- (001) facet of monoclinic-phase HfO$_2$, fluorinated to 7.6 bridging F per nm², surface Hf atom (bonded to 4 O and 2 F, and to C of the adsorbate; 1.0 Å below the adsorbate-free surface's top heavy atom) beside intact adsorbed Ru(EtCp)2, at a coverage of 0.95/nm²: r²SCAN ΔSCF on r²SCAN+rVV10 geometries (remark: its lab check passed, but had no case like this; one of several forms of this termination; the surface is metastable, as it has a lower form; its calibration, in a metal, may not carry over; less sure, as electrons probably drifted into a level that the hole pulls down; less sure for a transition metal in a compound) Hf 4f7/2 BE (vs. E$_{vac}$ of the adsorbate-free surface, one-point calibration to experiment) 22.55 eV